Formula, Space group, Method, Mg NQCC (absolute value) [MHz], Highest ν_NQR(Mg) [MHz], Main component Vzz of the EFG tensor at Ga [×10²¹ V/m²], Asymmetry parameter η of the Ga EFG tensor, Ga NQCC (absolute value) [MHz], Highest ν_NQR(Ga) [MHz]
LaMg2GaN, Cmcm, DFT (r2SCAN), 9.78, 2.76, 8.95, 0.81, 37.0, 20.4